Calculated properties

We ran PBE on hexagonal YIn2GaO6 (space group P-6m2) (remark: doubtful) and found that its directionally averaged hole effective mass (harmonic mean) is 2.048 m0.
We ran PBEsol on β-germanium(IV) nitride (remark: doubtful) and found that its directionally averaged hole effective mass (harmonic mean) is 5.657 m0.